With r2SCAN-L, we obtain for Si4 Ta4 Ti3 Zr1 in I4mm, #107 a mean atomic volume of 17.0 Å^3/atom.